DFT results

With r2SCAN meta-GGA, we obtain for Ge substituting for Ga together with added H near the amorphous SiO₂/amorphous InGaZnO₄ interface (structural model 2) (a-InGaZnO₄ side of interface 1, d = 4.1 Å) (remark: one site in one model; not checked against measurements) a binding energy of H relative to interstitial H at 5.0 Å into the amorphous InGaZnO₄, positive for bound, E_F at the a-InGaZnO₄ VBM of -0.15 eV, an E_B, positive when bound, relative to interstitial H 5.0 Å deep in amorphous InGaZnO₄, E_F at the centre of the amorphous InGaZnO₄ gap of -0.15 eV and an E_bind (> 0 if bound) relative to interstitial H 5.0 Å into amorphous InGaZnO₄, E_F at CBM (a-InGaZnO₄) of -0.15 eV.